{"compound": "clean C54 TiSi2(001) surface", "system": "Ga atom (bonded to 3 C, and to Si and Ti of the surface) of intact adsorbed GaMe3, surface concentration Γ = 0.64 nm⁻²", "method": "r2SCAN ΔSCF on r2SCAN+rVV10 geometries", "remark": "not checked against measurements; the thin slab distorts; the surface is metastable, as it has a lower form; at best metastable, as a reacted form is lower", "core-level Ga 2p3/2 binding-energy shift (relative to Ga bonded to 3 C in gaseous GaMe3, after adding the adsorbate-free surface's work function) [eV]": -3.10, "initial-state part of the Ga 2p3/2 shift (relative to Ga bonded to 3 C in gaseous GaMe3, after adding the adsorbate-free surface's work function) [eV]": -0.14, "final-state (screening) part of the Ga 2p3/2 shift (relative to Ga bonded to 3 C in gaseous GaMe3, after adding the adsorbate-free surface's work function) [eV]": -2.96}
{"compound": "gas-phase dissociation TaCl5(NMe3)⁻ → TaCl4(NMe3) + Cl⁻", "method": "ωB97M-V//ωB97X-D3(BJ)", "remark": "not checked against measurements", "dissociation energy at 0 K [eV]": 2.25}
{"compound": "monoclinic (P21/c) Hf0.5Zr0.5O2 with Si on 3.12% of the cation sites", "system": "stress-free, one quasi-random Zr16Hf15SiO64 cell", "method": "DFT (LDA)", "remark": "not checked against measurements", "average high-frequency dielectric constant ε_∞": 5.11}
{"compound": "amorphous SiO2 film surface with an areal OH density of 4.1/nm²", "system": "reaction Ru(PhEt)(Et-chd) → Ru(PhEt)* + Et-chd (Ru(PhEt)(Et-chd) = (1-ethyl-1,4-cyclohexadiene)(ethylbenzene)ruthenium) at a full inhibitor layer of butylphosphonic acid (bound by BuPO3H2 + OH* → PC4H10O3* + H2O; 3.4 per nm²), cell footprint 1.45 nm², gas pressure set to 10 Pa", "method": "transition-state theory on HSE06-D3(BJ)//r2SCAN+rVV10", "remark": "not checked against measurements; a spectator ligand has slipped on or left its metal; from a constrained structure, not a true saddle; one patch of a glass that a learned potential made; the constraint may raise the top; the slab has a lower form; the true top may be higher; with estimated vibrations", "log₁₀ of the net reaction rate per surface site (s⁻¹) at 150 °C, side reactions ignored": -44.1, "log₁₀ of the net reaction rate per surface site (s⁻¹) at 250 °C, side reactions ignored": -36.1, "log₁₀ of the net reaction rate per surface site (s⁻¹) at 350 °C, side reactions ignored": -30.7}
{"compound": "zinc-blende InP", "space_group": "F-43m, No. 216", "system": "Ga replacing In (Ga_{In}), charge state 0, defect concentration 1×10²⁰ cm⁻³, T = 300 K, within the RTA", "method": "r2SCAN + T-matrix and Boltzmann transport", "remark": "this method missed its lab check", "phonon frequency at 50% thermal conductivity accumulation [THz]": 1.3, "phonon MFP Λ at κ_cum/κ_L = 50% [nm]": 560}
{"compound": "GaInZnO4", "space_group": "R3m, No. 160", "system": "P replacing In (P_{In}), ordered structure, charge state +2, phonon-carrier scattering neglected, directionally averaged", "method": "HSE06 (partly with r2SCAN force constants) + T-matrix and Boltzmann transport", "remark": "the same calculation in r2SCAN missed its lab check on dopants that give free carriers; the defect's scattering is probably a little low; the real, disordered material conducts heat much less well", "defect concentration giving Δκ_L/κ_L,0 = −10% at 300 K [per cm³]": 3.3e+19, "defect concentration giving Δκ_L/κ_L,0 = −50% at 300 K [per cm³]": 6.4e+20}
{"compound": "α-Al2O3", "space_group": "R-3c, No. 167", "system": "Si replacing Al (Si_{Al}), defect charge 0, electron spin 1/2, point symmetry ~C3", "method": "r2SCAN on HSE06 geometries", "remark": "this charge is never the stable one", "summed spin population Σρ(Al) [electrons]": 0.04, "summed spin population Σρ(O) [electrons]": 0.45, "summed spin population Σρ(Si) [electrons]": 0.52}
{"compound": "HfZrO4", "space_group": "Pc", "system": "interstitial In, an ordered alloy, in the lowest form on its migration path", "method": "DFT-r2SCAN", "remark": "a rival form or path lies close; not checked against measurements", "relaxation volume in charge state +1 with the Fermi level at the valence band maximum [Å^3]": 20.2, "relaxation volume (charge state +1, electron reservoir at the CBM) [Å^3]": 22.3}
{"compound": "reaction SiHClI(g) → SiHI(g) + Cl(g)", "method": "ωB97M-V//ωB97X-D3(BJ)", "remark": "not checked against measurements", "BDE(0 K) [eV]": 3.23}
{"compound": "Si–Si bond oxidation in Si(SiH3)2(OH)-SiH3 (Si cluster model) by aqueous HO2⁻", "system": "multistep oxidation in 1 M etchant with 6 extra explicit solvent waters", "method": "ωB97M-V/SMD//B3LYP-D4", "remark": "this method missed its lab check", "electronic energy of the reactant complex relative to the isolated reactants [kJ mol⁻¹]": -71.8, "TS1 electronic energy relative to the free reactants (Si-O bond forms) [kJ mol⁻¹]": -46.3, "electronic energy of the adduct intermediate relative to the separated reactants [kJ mol⁻¹]": -64.3, "electronic energy of the second transition state relative to the separated reactants (Si-O forms, Si-Si breaks, O-O breaks and H transfer) [kJ/mol]": -42.6, "electronic energy of the exit-channel complex relative to the separated-reactant asymptote [kJ mol⁻¹]": -593.4}
{"compound": "substitutional H on one Al site 4.7 Å below the Al-terminated θ-CuAl2(001) surface", "system": "H sits at the side of the vacancy, whose formation is included", "method": "rev-vdW-DF2", "signed vertical distance of H above the clean slab's top atoms [Å]": -3.59, "shift of H from its lattice site [Å]": 1.69, "minimum H–Al interatomic distance [Å]": 1.85, "q_Bader(H) [e]": -0.92, "maximum host-atom displacement Δr_max [Å]": 0.15}
{"compound": "a C dangling bond (backed by three Si) near the interface of SiO2 on the polar faces of 4H-SiC", "system": "0.8 Å into the 4H-SiC from interface 2, the C face, (000-1), of 4H-SiC against SiO2, total charge 0, reaction: C-H + H′2 → C-H′ + HH′", "method": "DFT-HSE06", "remark": "one path at one site in one model; this method missed its lab check", "barrier for the forward reaction [eV]": 3.42, "E_a,rev [eV]": 3.42, "reaction energy [eV]": 0.00}
{"compound": "dissociation of adsorbed SiH(CH3)2 into adsorbed Si(CH3)2 and H on Ni(111)", "method": "rev-vdW-DF2", "r(Si···H) of the scissile bond in the transition structure [Å]": 1.95, "transition-state imaginary-mode wavenumber with immobile slab atoms, sign dropped [cm⁻¹]": 317, "net QTAIM charge on the adsorbate in the transition state [e]": 0.35}
{"compound": "face-centered cubic Ag", "system": "Fe on a lattice site (Fe_{Ag})", "method": "DFT-PBEsol", "remark": "this method missed its lab check", "formation energy relative to the unstrained crystal at -1.5% hydrostatic volume strain [meV]": -44, "formation energy relative to the unstrained crystal at +1.5% hydrostatic volume strain [meV]": 41, "ΔE_f at -2% biaxial strain in the (111) plane [meV]": -69, "ΔE_f at +2% biaxial strain in the (111) plane [meV]": 62, "ΔE_f at -1% strain under uniaxial stress along [100] [meV]": -5, "ΔE_f at +1% strain under uniaxial stress along [100] [meV]": 4}
{"compound": "an adatom of K on free-standing monolayer 2H-MoSe2", "method": "DFT-HSE06", "remark": "depends on the cell's size; not checked against measurements", "zero-charge defect formation energy, bcc potassium metal reservoir [eV]": -0.44}
{"compound": "Si3Ge (P-4m2) with a substitutional B concentration of 7.5×10²⁰/cm³ (2.08% of Si lattice sites)", "system": "ordered alloy, periodic array of neutral dopants, site beside 4 Si, at the undoped r2SCAN lattice, site symmetry -42m, no spin-orbit coupling", "method": "TASK on r2SCAN geometries", "remark": "the same calculation in HSE06 missed its lab check; another form is close in energy, and other methods may prefer it", "m_opt,c of the pristine host under rigid-band hole doping to the same carrier concentration [mₑ]": 0.314, "rigid-band basal-plane (⊥ c) hole optical mass of the dopant-free host at the same carrier concentration [mₑ]": 0.315}